First-principles data

Within r2SCAN meta-GGA, Pt₂B in P2₁/c, #14 is found to have a D(EF) with spin-orbit interaction of 0.27 per eV per atom and a cohesive energy with SOC of 5.72 eV per atom.
C₁₄H₁₁BrO₂S in P2₁, #4 was studied in r²SCAN+rVV10, where its K/G equals 2.52, its longitudinal elastic wave velocity (vl) equals 3.46 km s⁻¹, its transverse sound velocity equals 1.77 km s⁻¹, its average sound velocity equals 1.98 km s⁻¹, its Debye temperature equals 270 K and its κ_min equals 0.82 W/mK.